rev-vdW-DF2 run on tBuNH2 adsorbed on bare cubic TaN(100), distorted, associative (non-dissociative) adsorption at 0.65 nm⁻² (remark: the thin slab distorts; the surface is metastable, as it has a lower form) finished: closest bonding distance of adsorbate N to surface Ta = 2.32 Å
r2SCAN+rVV10 run on adsorbed N2O on bare Ta(110), associative (non-dissociative) adsorption at 0.81 nm⁻² (remark: at best metastable, as a reacted form is lower in r2SCAN+rVV10) finished: closest bonding distance of adsorbate N to surface Ta = 2.06 Å, closest bonding distance of adsorbate O to surface Ta = 2.13 Å, largest change in N–N bond distance upon adsorption = 0.226 Å, largest change in d(N–O) from the free to the adsorbed molecule = 0.210 Å